* zeta-Nb2O5, magnesium substitutional on niobium (Mg_Nb): r²SCAN with HSE06 band edges (remark: a further charge may be stable) highest stable charge -1 e, lowest stable charge -3 e
* otherwise H-saturated Si(110), reaction Br* + H* → HBr(g) (recombinative desorption) at two bonded surface atoms (Si-Br and Si-H), 1.25 nm² cell: RPBE//r²SCAN+rVV10 (remark: r2SCAN+rVV10 missed its lab check on barriers; the saddle may be that of another motion) activation barrier 2.41 eV, reverse barrier (from the adsorbed products) 0.06 eV, overall barrier (largest rise from any state to a later one, desorption included) 2.45 eV
* CH2C(CH2)CHO adsorbed on Ru(0001): optB88-vdW//rev-vdW-DF2 (remark: the same calculation in rev-vdW-DF2 missed its lab check) formation energy (against CH4(g), H2O(g) and H2(g)) 2.91 eV
* dissociative attachment of a free electron to an isolated TiBr molecule producing Ti and Br⁻: ωB97M-V//ωB97X-D3(BJ) (remark: not checked against measurements; a ground state's spin is unsure) thermochemical threshold energy at 0 K 0.38 eV
* electron-impact dissociative attachment of GaH2I gas forming GaHI and H⁻: r²SCAN-D4//ωB97X-D3(BJ) (remark: not checked against measurements) thermochemical threshold energy at 0 K 2.45 eV
* Ga2O3 (amorphous), interstitial H (charge 0; as unbonded H; nearest metals Ga at 2.6 Å, Ga at 2.9 Å, Ga at 2.9 Å, Ga at 2.9 Å and Ga at 3.0 Å): r2SCAN meta-GGA (remark: not checked against measurements; a learned potential made the glass; the structure isn't a minimum in HSE06; this form is never the stable one in HSE06) standard deviation of the whole ESR pattern from In, Ga and H hyperfine splittings 24.5 mT, standard deviation of the whole ESR pattern from In, Ga and H hyperfine splittings (without the nucleus that adds most) 2.1 mT, participation ratio of the spin (as a share of a cell of about 180 atoms) 0.012
* ZnInGaO4 (zinc indium gallium oxide) (R3m), sodium substitutional on zinc (Na_Zn), ordered model, charge -1, no free-carrier scattering, 1e20 defects/cm³, 300 K, relaxation-time approximation: HSE06 (partly with r²SCAN force constants) + T-matrix and Boltzmann transport (remark: the same calculation in r2SCAN missed its lab check on dopants that give free carriers; the defect's scattering is probably a little low; the change in the bonds probably reaches beyond the atoms calculated; the real, disordered material conducts heat much less well) phonon frequency (below which 50% of the heat is carried) 1.7 THz, phonon mean free path (below which 50% of the heat is carried) 180 nm
* amorphous HfO2 with 6.7 F per nm², reaction Hf* + 4 F* + 4 HBr(g) → Hf vacancy + HfBr4(g) + 4 HF(g) at a top Hf atom (originally bonded to 5 F and 1 O), 1.19 nm² cell: rev-vdW-DF2//r²SCAN+rVV10 (remark: r2SCAN+rVV10 missed its lab check on which materials etch; one patch of a glass that a learned potential made; the surface is metastable, as it has a lower form) overall reaction energy per atom removed 4.28 eV
* gas-phase dissociation MeN=CH2⁺ → CH3NCH + H⁺, parent molecule: N-methylmethanimine: ωB97M-V//ωB97X-D3(BJ) (remark: not checked against measurements) dissociation energy at 0 K 8.57 eV
* B1-TiN(111)/fcc-Ir(111) interface with N-terminated TiN, listed from the bottom up, matched at 13:16 surface cells, strained by up to 0.4%, each crystal's close-packed rows turned from the last one's by 14°: r²SCAN + Landauer transport (remark: this method missed its lab check on sharp joins of pure metals; an idealized interface) specific resistance 1.65 fΩ m², mean electron reflection probability (incident from the lower TiN) 67.0 %, mean electron reflection probability (incident from the upper Ir) 76.8 %, Landauer conductance per area 0.4367 ×10¹⁵ S/m²
* aqueous-phase reaction Ge(SiH3)2(OH)-GeH3 + H2O (Ge–Ge cleavage, SiGe cluster model), 3 further explicit waters, in pure water, associative path: ωB97M-V/SMD//B3LYP-D4 (remark: this method missed its lab check; ωB97M-V's barriers for Ge and SiGe are far above those from measured etch rates) gas-phase electronic part of the Gibbs energy barrier at 25 °C 130.7 kJ/mol, continuum solvation part of the Gibbs energy barrier at 25 °C -33.8 kJ/mol, zero-point part of the Gibbs energy barrier at 25 °C 1.7 kJ/mol, thermal enthalpy part of the Gibbs energy barrier at 25 °C -3.1 kJ/mol, entropic (-TΔS) part of the Gibbs energy barrier at 25 °C 49.8 kJ/mol
* SiO2 (P3121), α-quartz structure, in biaxial tension in (11-20), equal strains in the plane, free along its normal: HSE06 on r²SCAN geometries (remark: not checked against measurements; in r2SCAN an instability sets in before the peak) ideal biaxial strength (estimated at r2SCAN's peak strain) 44.1 GPa
* amorphous WO3 slab with a surface OH density of 4.1 per nm², modeling the native oxide on tungsten, MoO2Cl2 adsorbed on a full inhibitor layer of bis(dimethylamino)dimethylsilane (bound by SiMe2(NMe2)2 + 2 H* → SiC4H13N* + C2H7N; 2.0 per nm²), less one molecule per cell,, 1.46 nm² cell: transition-state theory on HSE06-D3(BJ)//r²SCAN+rVV10 (remark: not checked against measurements; one patch of a glass that a learned potential made; with estimated vibrations) Arrhenius activation energy of molecular desorption (400 °C) 1.41 eV, log10 of the rate constant of molecular desorption in s⁻¹ (250 °C) 4.2, log10 of the rate constant of molecular desorption in s⁻¹ (400 °C) 7.3, log10 of the rate constant of molecular desorption in s⁻¹ (550 °C) 9.2
* amorphous Al2O3 surface with OH at an areal density of 7.2 nm⁻², Cl atom (bonded to Ti; one of 4 alike) of intact adsorbed TiCl4, coverage 0.90 per nm²: r²SCAN ΔSCF on r²SCAN+rVV10 geometries (remark: not checked against measurements; one small patch, and a learned potential made the glass; the surface is metastable, as it has a lower form) core-level Cl 2p3/2 binding-energy shift (relative to Cl bonded to Ti in gaseous TiCl4) -2.41 eV, initial-state part of the Cl 2p3/2 shift (relative to Cl bonded to Ti in gaseous TiCl4) -1.46 eV, final-state (screening) part of the Cl 2p3/2 shift (relative to Cl bonded to Ti in gaseous TiCl4) -0.95 eV
* amorphous multicomponent oxide with In, Ga and Zn cations in a mole ratio of 2:3:1, In atom (neighbours O at 2.07, 2.10, 2.17, 2.19 and 2.44 Å; nearest metal Ga at 3.13 Å; 2.13 Å from the defect) at an O vacancy (charge +1; the missing O was bonded to 1 In and 2 Ga; nearest metals Ga at 1.8 Å, In at 2.1 Å, Ga at 2.6 Å, Ga at 3.4 Å and Ga at 3.7 Å): r2SCAN meta-GGA (remark: not checked against measurements; a learned potential made the glass; this method's Ga and In couplings were 30 to 70% too small in two measured radicals; the isotropic part lacks core polarization; this form is never the stable one in HSE06) isotropic ¹¹⁵In hyperfine coupling 1597 MHz, principal ¹¹⁵In hyperfine value (smallest in size) 1552 MHz, principal ¹¹⁵In hyperfine value (middle in size) 1559 MHz, principal ¹¹⁵In hyperfine value (largest in size) 1681 MHz
* loss of NH2 from HfCl2(NH2)2 to give HfCl2(NH2) in the gas phase: CCSD(T)//ωB97X-D3(BJ) (remark: not checked against measurements) bond dissociation energy at 0 K 4.58 eV
* gas-phase dissociation SiF(OMe)2 → SiF(OMe) + OCH3: ωB97M-V//ωB97X-D3(BJ) (remark: not checked against measurements) bond dissociation energy at 0 K 2.57 eV
* wurtzite Al0.75Sc0.25N with O on 6.25% of the anion sites and compensating vacancies on 2.08% of the cation sites, (0001) film at -2% biaxial strain, one quasi-random Al35Sc12N45O3 cell: r²SCAN+rVV10 (remark: this method missed its lab check) electromechanical coupling kt² 7.9 %
* O segregated at the Σ3 (112)[1-10] symmetric tilt grain boundary in fcc Rh, one solute atom per 0.71 nm²: DFT (PBEsol) (remark: only its sign in r2SCAN was checked against measurements) Rice-Wang change in the work of separation per solute atom (negative if embrittling) (solute at its most stable site on either fracture surface) -2.58 eV
* wurtzite AlN (P63mc), Sb on Al's site, charge -2, no free-carrier scattering, 1e20 defects/cm³: r²SCAN + T-matrix and Boltzmann transport (remark: this method missed its lab check on dopants that give free carriers; the defect's scattering is probably a little low) mean phonon-defect scattering rate (2 THz) 26 ns⁻¹, mean phonon-defect scattering rate (3 THz) 85 ns⁻¹, mean phonon-defect scattering rate (4 THz) 310 ns⁻¹, mean phonon-defect scattering rate (6 THz) 190 ns⁻¹, mean phonon-defect scattering rate (8 THz) 200 ns⁻¹, mean phonon-defect scattering rate (12 THz) 190 ns⁻¹
* amorphous In-Zn oxide (In:Zn = 1:2), O atom (bonded to 2 In and 2 Zn; 3.24 Å from the defect) at interstitial H (charge -1; as a hydroxyl; nearest metals Zn at 2.4 Å, In at 2.4 Å, In at 2.8 Å, Zn at 3.0 Å and In at 3.0 Å): r2SCAN meta-GGA (remark: not checked against measurements; a learned potential made the glass; it may ionize in a larger cell; metals trap two of the electrons, and in HSE06 such forms are almost never as stable as charge +1; without the cell's charged background, about 0.2 eV higher per unit of positive charge; with the core hole its sign may differ) initial-state O 1s binding-energy shift (relative to its element's mean in the defect-free film) -0.12 eV, initial-state O 1s binding-energy shift (relative to the same atom without the defect) 0.09 eV
* reaction VI2(g) + e⁻ → VI⁺(g) + I⁻(g) + e⁻: B2GP-PLYP-D3(BJ)//ωB97X-D3(BJ) (remark: not checked against measurements) thermochemical threshold energy at 0 K 7.63 eV
* MoF4 adsorbate on Mo(321): detailed balance with unit sticking on RPBE//rev-vdW-DF2 (remark: the same calculation in rev-vdW-DF2 missed its lab check on binding energies; some starts fell apart, so it may be short-lived) log10 of the desorption rate constant in s⁻¹ (200 °C) -18.4, log10 of the desorption rate constant in s⁻¹ (300 °C) -11.9, log10 of the desorption rate constant in s⁻¹ (400 °C) -7.3
* CF3 adsorbate on Cu(111): RPBE//rev-vdW-DF2 (remark: the same calculation in rev-vdW-DF2 missed its lab check) formation energy (against HF(g), CH4(g) and H2(g)) 3.61 eV
* C (Fd-3m), in shear on (110) along [1-10], other stresses relaxed: r2SCAN meta-GGA true shear stress (at 40.2% shear strain) 139.4 GPa, true shear stress (at 42% shear strain) 138.9 GPa, true shear stress (at 45.5% shear strain) 134.3 GPa
* reaction ReBr4(g) + e⁻ → ReBr3⁺(g) + Br⁻(g) + e⁻: CCSD(T)//ωB97X-D3(BJ) (remark: not checked against measurements) thermochemical threshold energy at 0 K 7.36 eV
* gas-phase reaction SeH(OMe) → Se + MeOH: transition-state theory on CCSD(T)//PBE0-D3(BJ) (remark: not checked against measurements; the products need a change of spin) log10 of the high-pressure rate constant in s⁻¹ (200 °C) -5.3, log10 of the high-pressure rate constant in s⁻¹ (300 °C) -2.1, log10 of the high-pressure rate constant in s⁻¹ (400 °C) 0.2
* MoO2I2 adsorbed on Si-terminated tetragonal MoSi2(112): optB88-vdW//rev-vdW-DF2 (remark: the same calculation in rev-vdW-DF2 missed its lab check; the surface itself rearranges; some starts fell apart, so it may be short-lived) adsorption energy (negative if bound) -3.28 eV, formation energy (against Mo(s), HI(g), H2O(g) and H2(g)) -4.19 eV
* near-interface oxygen vacancy at SiO2/4H-SiC(11-20), 0.6 Å into the amorphous SiO2 from interface 2, at a site bonded to 1 C + 1 Si: HSE06 hybrid DFT (remark: one site in one model; this method missed its lab check; includes rebonding) vertical level above valence band of 4H-SiC (charge +1 to 0) 2.18 eV, relaxation energy after the vertical transition (charge +1 to 0) 1.08 eV, mass-weighted displacement ΔQ between the charge states (+1/0) 10.4 amu^½ Å
* added copper atom in borosilicate glass with B:Si = 4:15, charge +1, Fermi level at mid-gap, mean over cells' lowest sites: PBEsol on r²SCAN geometries (remark: not checked against measurements; the glass is a bond-switching model) solution energy (against bulk Cu) 2.27 eV, solution energy (against a free Cu atom) -1.81 eV
* interstitial H in amorphous Ga-Zn oxide (Ga:Zn = 2:1), 32 sampled sites that can trap electrons, Fermi level at the conduction band minimum: r2SCAN meta-GGA (remark: a learned potential made the glass) share of sites whose stable charge is +1 100 %
* aqueous cleavage of the Si-O bond of Si(C3H7)(OH)2-OSiH3 (a cluster model of a low-k film or a silane's monolayer) by HF, 3 further explicit waters, etchant at 1 mol/L, associative path: ωB97M-V/SMD//B3LYP-D4 (remark: this method missed its lab check) electronic energy of the product complex relative to the separated reactants -49.9 kJ/mol